Computed values

Formula; Case; Theory; Remark; Zero-point vibrational energy [eV]
gaseous SnCl2(OEt)⁺; singlet, cation of: dichloro(ethoxo)tin; ωB97X-D3(BJ); the ion is at best metastable; 1.994